1. Pb2P2Se6 (lead selenohypodiphosphate) [P21/c, #14]: r²SCAN V/N 26.8 Å3/atom
2. KBa2FeSe4 [I-42m, #121]: r²SCAN V/N 30.2 Å3/atom